{"compound": "monoclinic Rb2PmYSe4", "space_group": "#10", "method": "r2SCAN+rVV10", "remark": "4f levels left out", "E above hull [meV per atom]": 3, "calculated density [g cm⁻³]": 4.83}